DFT results

With LDA (VWN), we obtain for WMoSe<sub>3</sub>S (P3m1) (remark: doubtful: it includes the strain energy of another functional's geometry) a mixing energy relative to WMoSe<sub>4</sub> and WMoS<sub>4</sub> in the P-6m2 structure of 13.20 meV/atom.